Computed values

We ran r2SCAN+rVV10 on C6H8AgBrN2 (space group P21/c) and found that its mean Bader charge (Ag) is 0.51 e, its mean Bader charge (C) is 0.22 e, its mean Bader charge (N) is -1.20 e, its mean Bader charge (H) is 0.15 e and its mean Bader charge (Br) is -0.64 e.
We ran r2SCAN+rVV10 on RbHgI3·H2O (space group Cc) and found that its mean Bader charge (Rb) is 0.86 e, its mean Bader charge (Hg) is 0.42 e, its mean Bader charge (O) is -1.22 e, its mean Bader charge (H) is 0.59 e and its mean Bader charge (I) is -0.41 e.
We ran r2SCAN on Pd3Au3InAl2 (space group P-62m, No. 189) and found that its mean Bader charge (Pd) is -0.47 e, its mean Bader charge (Au) is -0.94 e, its mean Bader charge (In) is 0.76 e and its mean Bader charge (Al) is 1.74 e.
When TiV2Al4 (space group I4/mmm) is calculated with r2SCAN, the mean Bader charge (Ti) is 1.19 e, the mean Bader charge (V) is 0.21 e and the mean Bader charge (Al) is -0.40 e.
When 1T-HfTe2 is calculated with r2SCAN+rVV10, the mean Bader charge (Hf) is 1.82 e and the mean Bader charge (Te) is -0.91 e.
We ran r2SCAN on AgRhSe2 (space group C2/m, No. 12) and found that its mean Bader charge (Ag) is 0.33 e, its mean Bader charge (Rh) is 0.36 e and its mean Bader charge (Se) is -0.35 e.
When Y2Ni3Al9 (space group C2/c, No. 15) is calculated with r2SCAN, the mean Bader charge (Y) is 1.40 e, the mean Bader charge (Ni) is -3.00 e and the mean Bader charge (Al) is 0.69 e.
We ran r2SCAN on Zr2V4Zn3N3 (space group C2/c) and found that its mean Bader charge (Zr) is 1.56 e, its mean Bader charge (V) is 1.10 e, its mean Bader charge (Zn) is -0.73 e and its mean Bader charge (N) is -1.78 e.
We ran r2SCAN+rVV10 on AgCd5Cl12 (space group C2/m, No. 12) and found that its mean Bader charge (Ag) is 0.85 e, its mean Bader charge (Cd) is 1.21 e and its mean Bader charge (Cl) is -0.58 e.
When CaLaTe2 (space group R-3m, No. 166) is calculated with r2SCAN+rVV10, the mean Bader charge (Ca) is 1.43 e, the mean Bader charge (La) is 1.54 e and the mean Bader charge (Te) is -1.48 e.
When NaH2F3 (space group Pnma) is calculated with r2SCAN, the mean Bader charge (Na) is 0.91 e, the mean Bader charge (H) is 0.75 e and the mean Bader charge (F) is -0.80 e.
When Fe7B3 (space group P6_3mc, No. 186) is calculated with r2SCAN, the mean Bader charge (Fe) is 0.34 e and the mean Bader charge (B) is -0.78 e.
We ran r2SCAN on ZnGa4Al (space group C2/c) and found that its mean Bader charge (Zn) is 0.02 e, its mean Bader charge (Ga) is -0.24 e and its mean Bader charge (Al) is 0.93 e.
When Cs2CaYbAs2 (space group P-4m2, No. 115) is calculated with r2SCAN+rVV10, the mean Bader charge (Cs) is 0.66 e, the mean Bader charge (Ca) is 1.37 e, the mean Bader charge (Yb) is 1.31 e and the mean Bader charge (As) is -2.00 e.
We ran r2SCAN+rVV10 on Tl3O(OH) (space group C2/m, No. 12) and found that its mean Bader charge (Tl) is 0.62 e, its mean Bader charge (O) is -1.18 e and its mean Bader charge (H) is 0.52 e.
When Hf2NiPt5 (space group Pbam) is calculated with r2SCAN, the mean Bader charge (Hf) is 1.96 e, the mean Bader charge (Ni) is -0.04 e and the mean Bader charge (Pt) is -0.78 e.
We ran r2SCAN on Pd4AuSn (space group C2/m, No. 12) and found that its mean Bader charge (Pd) is -0.15 e, its mean Bader charge (Au) is -0.26 e and its mean Bader charge (Sn) is 0.88 e.
When Sm3SbO3 (space group C2/m, No. 12) is calculated with r2SCAN, the mean Bader charge (Sm) is 2.00 e, the mean Bader charge (Sb) is -1.70 e and the mean Bader charge (O) is -1.43 e.
When NiRuRh2 (space group Pmmm, No. 47) is calculated with r2SCAN, the mean Bader charge (Ni) is 0.16 e, the mean Bader charge (Ru) is 0.16 e and the mean Bader charge (Rh) is -0.16 e.
When Mn2NiGe (space group F-43m, No. 216) is calculated with r2SCAN, the mean Bader charge (Mn) is 0.46 e, the mean Bader charge (Ni) is -0.39 e and the mean Bader charge (Ge) is -0.53 e.
We ran r2SCAN on Ni4RuGa5 (space group P4/mmm, No. 123) and found that its mean Bader charge (Ni) is -0.33 e, its mean Bader charge (Ru) is -0.64 e and its mean Bader charge (Ga) is 0.39 e.
We ran r2SCAN on LaSiF (space group Cmcm) and found that its mean Bader charge (La) is 1.81 e, its mean Bader charge (Si) is -0.96 e and its mean Bader charge (F) is -0.84 e.
We ran r2SCAN on BaRu2Al9 (space group P6/mmm) and found that its mean Bader charge (Ba) is 1.22 e, its mean Bader charge (Ru) is -5.35 e and its mean Bader charge (Al) is 1.05 e.
When Nb5GaSi2 (space group I4/mcm, No. 140) is calculated with r2SCAN, the mean Bader charge (Nb) is 0.71 e, the mean Bader charge (Ga) is -0.92 e and the mean Bader charge (Si) is -1.31 e.